The (100) surface of CuTh2(PO4)3 [C2/c] (ending in half a plane of O over P, from the bulk band edges) was studied in HSE06, where its electron affinity (EA) equals 1.70 eV.
A (001) slab of orthorhombic Ag₂PdO₂ [No. 71] (top layer AgO, then Pd, from the bulk band edges) was studied in HSE06, where its electron affinity (EA) equals 4.33 eV.